Relaxed structures from a DFT study of interstitial C at the coincidence interface of B20 CoSi(001) with N-terminated TiN(111)

They can include metastable forms and reference structures, such as a clean host or a free molecule. Learned potentials proposed many of the starting structures, and made any amorphous part.

A periodic cell (CCo72N60Si72Ti45), relaxed in r2SCAN with the first 54 atoms held:
250
Lattice="8.7644 0 0 -4.3822 13.1466 0 0.7467 -0.1852 22.2947" pbc="T T T"
Ti 0.09 1.75 17.892
Ti 5.977 6.956 17.897
Ti 0.124 12.297 17.925
Ti 6.015 1.684 18.019
Ti 1.597 4.384 18.033
Ti 4.493 4.379 17.973
Ti 3.064 6.923 18.027
Ti 3.074 1.722 18.06
Ti 7.395 4.309 18.058
Ti 0.034 7.047 18.051
Ti 1.582 9.596 18.06
Ti 4.477 9.56 18.067
Ti -1.312 9.662 18.142
Ti -2.784 12.291 18.069
Ti 3.059 12.15 18.187
N 5.948 5.239 18.941
N 3.077 0.031 19.008
N 5.958 -0.015 18.958
N 1.532 2.603 18.969
N 4.574 2.638 19.04
N 7.462 2.602 19.043
N 3.011 5.203 19.038
N 0.084 5.272 19.012
N 8.906 0.105 19.114
N 4.559 7.703 19.064
N -1.406 7.953 19.092
N 0.186 10.664 19.104
N 1.567 7.877 19.211
N 3.033 10.432 19.178
N -2.846 10.471 19.238
Co 2.188 0.262 20.638
Si 5.327 7.133 20.629
Co -2.133 9.058 20.647
Co 2.132 9.245 20.639
Co 6.234 0.248 20.744
Si 5.294 2.733 20.652
Si 1.304 2.799 20.677
Si 0.887 11.247 20.675
Si -0.209 4.94 20.756
Co 2.172 4.979 20.778
Co 6.237 5.01 20.767
Si 1.281 7.085 20.806
Si -3.098 11.272 20.809
Si 8.546 0.301 20.894
Co 7.627 2.656 21.034
Co 3.392 11.308 21.538
Si 4.17 0.264 21.617
Si -0.113 9.065 21.648
Si 4.188 4.735 21.657
Co -0.956 6.961 21.7
Si 4.215 9.076 21.666
Co 3.294 2.582 21.787
Co 3.347 6.999 21.851
Co -1.056 11.274 21.852
Co 0.281 1.769 0.296
Co 4.829 1.877 0.496
Si 5.76 4.086 0.526
Si 1.234 4.111 0.626
Co 0.414 6.21 0.624
Co 4.816 10.549 0.622
Co 0.457 10.613 0.63
Si 1.32 12.821 0.603
Si -3.14 12.872 0.627
Co 4.823 6.255 0.664
Si 5.695 8.439 0.669
Si 1.286 8.5 0.712
Si 7.021 1.875 1.267
Si -1.688 6.216 1.448
Si 2.683 1.846 1.473
Co -0.844 3.968 1.518
Co 3.589 4.007 1.531
Si 2.691 6.251 1.548
Si 2.665 10.677 1.463
Co -0.822 12.783 1.546
Co 3.542 12.781 1.513
Co -0.822 8.394 1.569
Co 3.566 8.425 1.591
Si -1.685 10.62 1.569
Co 1.343 0.548 2.776
Co 5.745 0.556 2.751
Si 0.47 2.661 2.775
Si 4.897 2.673 2.778
Co 1.347 4.915 2.782
Co 5.754 4.911 2.758
Co 1.356 9.34 2.838
Co 5.735 9.319 2.84
Si 0.494 7.074 2.858
Si 4.891 7.072 2.856
Si 0.495 11.472 2.869
Si 4.864 11.462 2.858
Si 7.867 0.501 3.622
Si -0.876 4.876 3.627
Si 3.511 4.878 3.636
Si 3.502 0.488 3.659
Co 2.618 2.718 3.659
Co 7.011 2.715 3.656
Co -1.744 7.127 3.707
Co 2.628 7.138 3.717
Si -0.876 9.269 3.708
Si 3.494 9.292 3.703
Co -1.747 11.501 3.749
Co 2.638 11.509 3.717
Co 0.452 1.806 4.924
Co 4.843 1.805 4.926
Si 1.314 4.066 4.969
Si 5.708 4.05 4.963
Co 0.445 6.223 4.972
Co 4.829 6.21 4.96
Co 0.437 10.609 5.019
Co 4.818 10.604 5.029
Si -3.074 12.815 5.032
Si 1.308 12.806 5.037
Si 1.315 8.47 5.064
Si 5.707 8.461 5.051
Si 2.701 1.84 5.785
Si 7.082 1.851 5.794
Co -0.826 4.02 5.832
Co 3.566 4.001 5.807
Si -1.672 6.277 5.818
Si 2.691 6.279 5.823
Co -0.816 8.427 5.937
Co 3.545 8.427 5.913
Si -1.671 10.653 5.928
Si 2.668 10.671 5.908
Co -0.816 12.747 5.935
Co 3.554 12.758 5.902
Co 1.394 0.535 7.142
Co 5.784 0.526 7.124
Si 0.526 2.706 7.074
Si 4.904 2.661 7.131
Co 5.791 4.92 7.066
Co 1.374 4.962 7.088
Si 4.888 7.079 7.151
Co 5.8 9.317 7.181
Co 1.362 9.373 7.188
Si 0.52 7.13 7.253
Si 4.895 11.478 7.267
Si 0.463 11.459 7.469
Co 2.657 2.698 7.93
Si 3.499 4.842 7.901
Co 7.064 2.77 7.994
Si -0.848 4.903 8.001
Co -1.738 7.076 8.024
Si 7.839 0.434 8.065
Si 3.556 0.526 8.06
Co 2.626 7.124 8.079
Si 3.446 9.217 8.089
Si -0.797 9.238 8.186
Co -1.724 11.477 8.313
Co 2.51 11.533 8.427
Co 0.416 1.884 9.1
Co 4.813 6.096 9.144
Co 5.091 1.814 9.278
Si 1.358 4.109 9.263
Si 5.784 4.076 9.282
Co 0.508 6.187 9.297
Co 4.774 10.53 9.254
Si 5.63 8.341 9.351
Si -2.982 12.999 9.42
Co 3.591 3.852 9.981
Co 0.34 10.443 9.968
Si 7.21 1.875 10.2
Si 2.776 5.977 10.249
Co -1.07 8.085 10.249
Si 1.366 12.814 10.152
Co -0.655 4.081 10.342
Co 3.631 8.117 10.261
Si 1.257 8.17 10.262
Si 2.778 10.319 10.35
Co 3.762 12.87 10.336
Co 3.503 0.299 10.37
Si 2.102 2.128 10.445
Si 6.781 5.971 10.416
Si -2.008 10.263 10.373
C 4.114 2.132 10.777
N 7.355 2.65 11.803
N 0.033 5.172 11.95
N 2.995 5.281 11.898
N 8.915 -0.05 12.015
N 4.47 2.563 12.001
N 6.008 5.393 11.972
N 1.54 7.85 12.009
N 4.466 7.921 11.993
N -2.734 10.48 11.963
N 0.13 10.518 11.982
N 1.561 13.006 11.959
N 2.999 -0.079 12.104
N 1.602 2.518 12.055
N -1.359 7.87 12.083
N 2.982 10.504 12.06
Ti 7.415 0.835 12.931
Ti 0.098 3.516 12.929
Ti 4.47 0.788 13.039
Ti 5.942 3.522 13.044
Ti 1.504 6.099 13.011
Ti 4.505 6.18 12.953
Ti 3.047 8.728 13.021
Ti 0.085 8.803 12.965
Ti 4.51 11.399 12.972
Ti 1.55 0.8 13.132
Ti 2.996 3.534 13.091
Ti -1.334 6.168 13.13
Ti 5.941 8.733 13.062
Ti -1.317 11.382 13.055
Ti 1.541 11.356 13.119
N 4.489 4.395 14.25
N 0.088 1.713 14.301
N 3.046 1.735 14.326
N 5.962 1.734 14.258
N 7.417 4.343 14.273
N 1.544 4.351 14.273
N 0.122 7.001 14.338
N 3.007 6.998 14.3
N 5.937 7.017 14.318
N -1.341 9.627 14.346
N 4.489 9.631 14.325
N -2.821 12.214 14.341
N 3.051 12.242 14.304
N 1.563 9.609 14.361
N 0.118 12.241 14.355
Ti 3.03 -0.007 15.53
Ti 5.994 0.02 15.492
Ti 1.577 2.599 15.508
Ti 4.507 2.611 15.499
Ti 7.415 2.62 15.46
Ti 0.112 5.202 15.535
Ti 3.045 5.251 15.474
Ti 5.937 5.255 15.482
Ti -1.33 7.909 15.542
Ti 1.559 7.882 15.549
Ti 4.473 7.868 15.541
Ti 8.861 -0.073 15.566
Ti -2.811 10.493 15.572
Ti 0.108 10.502 15.563
Ti 3.055 10.482 15.582
N 1.585 0.852 16.744
N 4.505 0.895 16.718
N 7.422 0.855 16.705
N 0.102 3.495 16.698
N 3.03 3.487 16.713
N 5.967 3.486 16.686
N -1.327 6.128 16.712
N 1.555 6.125 16.741
N 4.477 6.104 16.715
N 3.029 8.723 16.799
N 0.107 8.781 16.799
N 5.96 8.768 16.766
N -1.362 11.379 16.774
N 1.61 11.379 16.751
N 4.494 11.356 16.821

A slab (CCo72N60Si72Ti45, net moment 1.9 μB), relaxed in r2SCAN with the first 54 atoms held:
250
Lattice="8.7644 0 0 -4.3822 13.1466 0 0 0 33.54" pbc="T T F"
Ti 0.09 1.75 12.358
Ti 4.493 4.379 12.439
Ti 5.977 6.956 12.363
Ti 0.124 12.297 12.391
Ti 3.074 1.722 12.526
Ti 6.015 1.684 12.485
Ti -1.369 4.309 12.524
Ti 1.597 4.384 12.499
Ti 3.064 6.923 12.493
Ti 0.034 7.047 12.517
Ti 1.582 9.596 12.526
Ti 4.477 9.56 12.533
Ti -2.784 12.291 12.535
Ti -1.312 9.662 12.608
Ti 3.059 12.15 12.653
N 1.532 2.603 13.435
N 5.948 5.239 13.408
N 1.576 13.132 13.424
N 3.077 0.031 13.474
N 4.574 2.638 13.506
N 7.462 2.602 13.509
N 3.011 5.203 13.504
N 0.084 5.272 13.478
N 4.559 7.703 13.53
N 0.142 0.105 13.58
N -1.406 7.953 13.558
N 3.033 10.432 13.644
N 0.186 10.664 13.57
N 1.567 7.877 13.677
N -2.846 10.471 13.704
Co 2.188 0.262 15.104
Si 5.294 2.733 15.118
Si 1.304 2.799 15.143
Si 5.327 7.133 15.095
Co -2.133 9.058 15.113
Co 2.132 9.245 15.105
Si 0.887 11.247 15.142
Co 6.234 0.248 15.21
Si -0.209 4.94 15.222
Co 2.172 4.979 15.244
Co 6.237 5.01 15.233
Si 1.281 7.085 15.272
Si -3.098 11.272 15.275
Si 8.546 0.301 15.36
Co 7.627 2.656 15.5
Co 3.392 11.308 16.004
Si 4.17 0.264 16.083
Si 4.188 4.735 16.123
Si -0.113 9.065 16.114
Si 4.215 9.076 16.132
Co -0.956 6.961 16.166
Co 3.294 2.582 16.253
Co 3.347 6.999 16.317
Co -1.056 11.274 16.318
C 4.5 10.396 5.992
N -3.049 10.476 6.227
N 3.285 10.473 6.235
N 1.578 2.63 6.496
N 4.501 2.618 6.5
N 7.428 2.63 6.491
N 0.122 5.271 6.492
N 3.03 5.261 6.495
N 5.971 5.264 6.487
N -1.359 7.919 6.547
N 0.123 10.547 6.529
N -1.349 13.116 6.519
N 1.589 13.115 6.518
N 1.599 7.914 6.554
N 4.498 7.88 6.576
N -4.261 13.118 6.63
Ti 4.503 0.916 7.285
Ti 1.589 0.952 7.31
Ti 7.416 0.954 7.307
Ti 3.042 3.546 7.274
Ti 5.96 3.547 7.263
Ti 0.122 3.555 7.271
Ti 4.501 6.12 7.295
Ti -1.336 6.154 7.285
Ti 1.574 6.15 7.301
Ti 0.12 8.802 7.33
Ti -1.298 11.47 7.351
Ti 1.544 11.473 7.351
Ti -2.797 8.642 7.474
Ti 3.031 8.641 7.478
Ti 4.503 11.613 7.728
N 0.122 12.227 8.736
N 0.119 1.744 8.813
N 3.041 1.73 8.792
N 5.966 1.726 8.788
N -1.341 4.371 8.776
N 1.58 4.371 8.786
N 4.499 4.379 8.777
N 0.12 7.008 8.823
N 3.033 7.01 8.793
N 5.968 7.013 8.781
N -1.358 9.645 8.798
N 1.596 9.635 8.813
N 4.504 9.656 8.832
N -2.776 12.249 8.834
N 3.018 12.239 8.83
Ti 1.581 2.628 9.926
Ti 4.505 2.624 9.943
Ti 7.419 2.659 9.896
Ti 3.037 5.282 9.929
Ti 5.965 5.309 9.917
Ti -1.369 13.12 9.944
Ti 0.117 5.279 9.973
Ti -1.309 7.912 9.984
Ti 1.566 7.883 10.028
Ti 4.484 7.908 10.031
Ti 0.121 10.466 9.987
Ti -4.268 13.124 10.049
Ti 1.619 13.11 9.951
Ti -2.802 10.459 10.062
Ti 3.05 10.455 10.063
N 0.106 3.507 11.138
N 5.966 3.492 11.131
N 1.606 0.871 11.201
N 4.504 0.899 11.159
N 7.413 0.876 11.17
N 3.04 3.491 11.16
N -1.327 6.133 11.163
N 1.561 6.124 11.203
N 4.488 6.1 11.164
N -2.79 8.771 11.237
N -1.346 11.389 11.215
N 1.602 11.379 11.21
N 3.03 8.717 11.273
N 0.11 8.777 11.256
N 4.5 11.363 11.286
Co 1.008 1.594 17.077
Co 5.557 1.697 17.28
Si 6.505 3.892 17.302
Si 1.959 3.914 17.408
Co 1.143 6.014 17.409
Si -2.33 8.254 17.445
Co -3.236 10.38 17.394
Co 1.185 10.422 17.412
Si 2.045 12.642 17.381
Si -2.401 12.691 17.405
Co 5.55 6.049 17.46
Si 2.023 8.309 17.488
Si 7.748 1.696 18.059
Si -0.957 6.026 18.232
Si 3.408 1.666 18.256
Co 4.328 3.821 18.327
Si 3.411 6.059 18.331
Si -0.956 10.438 18.341
Si 3.385 10.484 18.254
Co -0.092 12.606 18.333
Co 4.274 12.584 18.307
Co -0.116 3.781 18.35
Co -0.088 8.191 18.352
Co 4.299 8.22 18.368
Co 6.48 0.381 19.541
Co 2.059 0.376 19.566
Si 1.199 2.48 19.608
Si 5.617 2.483 19.591
Co 2.075 4.724 19.585
Co 6.478 4.723 19.555
Co -2.3 9.124 19.611
Co 2.081 9.14 19.622
Si -3.174 11.277 19.647
Si 1.219 11.287 19.648
Si 1.216 6.873 19.664
Si 5.61 6.88 19.668
Si 8.596 0.329 20.43
Si 4.223 0.322 20.45
Co 3.343 2.545 20.479
Co 7.721 2.56 20.487
Si -0.153 4.687 20.462
Si 4.228 4.681 20.464
Co -1.026 6.92 20.52
Co 3.353 6.929 20.529
Si -0.158 9.071 20.487
Si 4.22 9.087 20.483
Co -1.028 11.325 20.523
Co 3.353 11.328 20.509
Co 1.157 1.634 21.776
Co 5.55 1.633 21.764
Si 2.032 3.864 21.832
Si 6.419 3.865 21.84
Co 1.162 6.009 21.799
Co 5.545 6.002 21.789
Si -2.346 8.255 21.848
Co -3.222 10.403 21.793
Co 1.159 10.407 21.793
Si -2.355 12.646 21.831
Si 2.037 12.651 21.826
Si 2.034 8.258 21.85
Si 3.406 1.683 22.636
Si 7.786 1.682 22.639
Co -0.108 3.822 22.705
Co 4.273 3.821 22.699
Si -0.975 6.06 22.656
Si 3.408 6.06 22.657
Co -0.108 8.209 22.715
Co 4.275 8.21 22.712
Si -0.979 10.452 22.658
Si 3.404 10.454 22.653
Co -0.106 12.597 22.698
Co 4.274 12.598 22.698
Co 2.094 0.375 23.975
Co 6.476 0.374 23.977
Si 1.203 2.509 24.047
Si 5.585 2.507 24.044
Co 2.094 4.749 23.98
Co 6.475 4.751 23.982
Co -2.288 9.137 23.987
Co 2.093 9.14 23.985
Si 1.204 6.891 24.056
Si 5.586 6.891 24.055
Si -3.18 11.279 24.052
Si 1.203 11.281 24.052
Si 4.219 0.309 24.861
Si 8.6 0.309 24.861
Co 3.338 2.534 24.869
Co 7.719 2.535 24.871
Si -0.163 4.688 24.866
Si 4.221 4.687 24.865
Co -1.044 6.916 24.879
Co 3.338 6.916 24.878
Si -0.164 9.073 24.871
Si 4.219 9.073 24.869
Co -1.045 11.303 24.875
Co 3.338 11.302 24.875
Co 1.197 1.603 26.149
Co 5.58 1.604 26.148
Co 1.198 5.984 26.155
Co 5.58 5.984 26.155
Co -3.186 10.37 26.154
Co 1.197 10.37 26.154
Si 2.07 3.837 26.415
Si 6.452 3.837 26.415
Si -2.314 8.222 26.417
Si 2.068 8.222 26.418
Si -2.314 12.605 26.416
Si 2.068 12.606 26.414
Si 3.438 1.606 27.033
Si 7.819 1.606 27.034
Co -0.125 3.777 26.99
Co 4.257 3.777 26.989
Si -0.944 5.985 27.039
Si 3.438 5.985 27.038
Co -0.126 8.161 26.994
Co 4.256 8.161 26.993
Si -0.945 10.372 27.039
Si 3.437 10.371 27.038
Co -0.125 12.546 26.988
Co 4.256 12.545 26.989

A slab (CCo72N60Si72Ti45, net moment 2 μB), relaxed in r2SCAN with the first 54 atoms held:
250
Lattice="8.7644 0 0 -4.3822 13.1466 0 0 0 33.54" pbc="T T F"
Ti 0.09 1.75 12.358
Ti 4.493 4.379 12.439
Ti 5.977 6.956 12.363
Ti 0.124 12.297 12.391
Ti 3.074 1.722 12.526
Ti 6.015 1.684 12.485
Ti -1.369 4.309 12.524
Ti 1.597 4.384 12.499
Ti 3.064 6.923 12.493
Ti 0.034 7.047 12.517
Ti 1.582 9.596 12.526
Ti 4.477 9.56 12.533
Ti -2.784 12.291 12.535
Ti -1.312 9.662 12.608
Ti 3.059 12.15 12.653
N 1.532 2.603 13.435
N 5.948 5.239 13.408
N 1.576 13.132 13.424
N 3.077 0.031 13.474
N 4.574 2.638 13.506
N 7.462 2.602 13.509
N 3.011 5.203 13.504
N 0.084 5.272 13.478
N 4.559 7.703 13.53
N 0.142 0.105 13.58
N -1.406 7.953 13.558
N 3.033 10.432 13.644
N 0.186 10.664 13.57
N 1.567 7.877 13.677
N -2.846 10.471 13.704
Co 2.188 0.262 15.104
Si 5.294 2.733 15.118
Si 1.304 2.799 15.143
Si 5.327 7.133 15.095
Co -2.133 9.058 15.113
Co 2.132 9.245 15.105
Si 0.887 11.247 15.142
Co 6.234 0.248 15.21
Si -0.209 4.94 15.222
Co 2.172 4.979 15.244
Co 6.237 5.01 15.233
Si 1.281 7.085 15.272
Si -3.098 11.272 15.275
Si 8.546 0.301 15.36
Co 7.627 2.656 15.5
Co 3.392 11.308 16.004
Si 4.17 0.264 16.083
Si 4.188 4.735 16.123
Si -0.113 9.065 16.114
Si 4.215 9.076 16.132
Co -0.956 6.961 16.166
Co 3.294 2.582 16.253
Co 3.347 6.999 16.317
Co -1.056 11.274 16.318
C -0.542 11.958 5.974
N 0.013 10.869 6.165
N -1.202 12.974 6.245
N 0.176 0.016 6.512
N 1.605 2.602 6.501
N 4.522 2.618 6.52
N 7.444 2.66 6.483
N 0.128 5.286 6.497
N 3.039 5.275 6.5
N 5.962 5.295 6.488
N -1.328 7.931 6.528
N 1.55 7.94 6.53
N 4.475 7.922 6.523
N 5.995 0.03 6.574
N -2.789 10.531 6.636
N 2.995 10.559 6.556
Ti 1.569 0.95 7.316
Ti 7.476 0.968 7.293
Ti 0.139 3.571 7.265
Ti 3.057 3.572 7.283
Ti 5.991 3.589 7.267
Ti -1.339 6.18 7.28
Ti 1.585 6.187 7.289
Ti 4.497 6.191 7.282
Ti -2.834 8.77 7.337
Ti 3.025 8.828 7.331
Ti 4.486 11.45 7.327
Ti 4.612 1.014 7.418
Ti 0.108 8.695 7.409
Ti 1.665 11.515 7.448
Ti -1.494 11.284 7.76
N 0.149 1.727 8.754
N 3.057 1.7 8.77
N 5.98 1.744 8.77
N -1.338 4.377 8.764
N 1.59 4.366 8.782
N 4.501 4.376 8.781
N 0.119 7.047 8.768
N 3.028 7.01 8.814
N 5.958 7.019 8.796
N -1.337 9.625 8.832
N 1.555 9.652 8.818
N 0.115 12.24 8.822
N 3.053 12.245 8.805
N -2.82 12.254 8.834
N 4.486 9.621 8.859
Ti 1.593 2.63 9.923
Ti 7.424 2.646 9.89
Ti 3.038 5.27 9.931
Ti 5.966 5.296 9.921
Ti 3.06 0.019 9.991
Ti 4.506 2.65 9.957
Ti 0.118 5.292 9.962
Ti 1.596 7.899 10.014
Ti 4.475 7.889 9.98
Ti -1.346 7.958 9.975
Ti 0.151 10.524 10.036
Ti 3.053 10.469 10.03
Ti -4.255 13.082 9.987
Ti 1.597 13.123 9.999
Ti -2.816 10.48 10.081
N 0.112 3.515 11.128
N 5.98 3.498 11.135
N 1.592 0.867 11.189
N 4.514 0.907 11.177
N 7.435 0.877 11.15
N 3.037 3.498 11.169
N -1.324 6.139 11.152
N 1.556 6.134 11.194
N 4.488 6.108 11.159
N -2.808 8.76 11.246
N -1.356 11.386 11.239
N 1.624 11.38 11.225
N 3.037 8.724 11.261
N 0.112 8.775 11.252
N 4.489 11.37 11.292
Co 1.009 1.594 17.077
Co 5.559 1.697 17.278
Si 6.506 3.893 17.301
Si 1.96 3.914 17.408
Co 1.143 6.014 17.409
Si -2.329 8.254 17.446
Co -3.235 10.38 17.393
Co 1.186 10.422 17.412
Si 2.046 12.642 17.381
Si -2.401 12.691 17.404
Co 5.55 6.05 17.46
Si 2.024 8.308 17.489
Si 7.749 1.696 18.059
Si -0.957 6.026 18.232
Si 3.408 1.667 18.255
Co 4.33 3.821 18.327
Si 3.412 6.059 18.331
Si -0.955 10.438 18.341
Si 3.386 10.484 18.254
Co -0.091 12.607 18.332
Co 4.275 12.584 18.307
Co -0.115 3.782 18.35
Co -0.087 8.191 18.352
Co 4.299 8.22 18.368
Co 6.481 0.381 19.541
Co 2.06 0.376 19.566
Si 1.2 2.48 19.608
Si 5.618 2.483 19.591
Co 2.076 4.724 19.586
Co 6.479 4.724 19.555
Co -2.299 9.124 19.611
Co 2.082 9.141 19.622
Si -3.173 11.277 19.647
Si 1.22 11.288 19.648
Si 1.216 6.874 19.664
Si 5.61 6.881 19.668
Si 4.223 0.323 20.45
Si 8.597 0.329 20.43
Co 3.344 2.545 20.479
Co 7.722 2.56 20.487
Si -0.152 4.688 20.462
Si 4.229 4.681 20.464
Co -1.026 6.92 20.52
Co 3.354 6.929 20.528
Si -0.157 9.071 20.487
Si 4.221 9.088 20.483
Co -1.027 11.325 20.523
Co 3.354 11.328 20.509
Co 1.157 1.634 21.776
Co 5.551 1.633 21.764
Si 2.032 3.865 21.832
Si 6.42 3.866 21.84
Co 1.163 6.009 21.799
Co 5.546 6.003 21.789
Si -2.345 8.256 21.848
Co -3.221 10.404 21.793
Co 1.16 10.408 21.793
Si -2.354 12.646 21.831
Si 2.038 12.651 21.826
Si 2.035 8.258 21.85
Si 3.407 1.683 22.636
Si 7.788 1.683 22.638
Co -0.107 3.822 22.705
Co 4.274 3.821 22.699
Si -0.974 6.061 22.656
Si 3.408 6.061 22.657
Co -0.107 8.21 22.715
Co 4.276 8.21 22.712
Si -0.978 10.453 22.658
Si 3.405 10.455 22.653
Co -0.105 12.598 22.698
Co 4.275 12.599 22.698
Co 2.095 0.375 23.974
Co 6.476 0.374 23.976
Si 1.204 2.509 24.047
Si 5.586 2.508 24.044
Co 2.095 4.75 23.98
Co 6.476 4.752 23.982
Co -2.287 9.138 23.987
Co 2.094 9.141 23.985
Si 1.205 6.891 24.056
Si 5.587 6.892 24.055
Si -3.179 11.28 24.051
Si 1.204 11.282 24.052
Si 4.22 0.31 24.861
Si 8.601 0.31 24.861
Co 3.339 2.535 24.869
Co 7.72 2.536 24.871
Si -0.161 4.688 24.866
Si 4.221 4.687 24.864
Co -1.043 6.916 24.878
Co 3.339 6.917 24.877
Si -0.163 9.074 24.871
Si 4.22 9.074 24.869
Co -1.044 11.304 24.875
Co 3.339 11.303 24.875
Co 1.198 1.604 26.149
Co 5.581 1.604 26.148
Co 1.199 5.984 26.155
Co 5.581 5.984 26.155
Co -3.185 10.371 26.154
Co 1.198 10.371 26.154
Si 2.071 3.837 26.414
Si 6.452 3.838 26.415
Si -2.313 8.223 26.417
Si 2.069 8.223 26.418
Si -2.313 12.606 26.416
Si 2.07 12.607 26.414
Si 3.439 1.607 27.033
Si 7.82 1.607 27.034
Co -0.124 3.778 26.989
Co 4.258 3.778 26.989
Si -0.943 5.986 27.039
Si 3.439 5.986 27.038
Co -0.125 8.162 26.993
Co 4.257 8.162 26.992
Si -0.944 10.373 27.038
Si 3.438 10.372 27.038
Co -0.124 12.547 26.988
Co 4.257 12.546 26.988
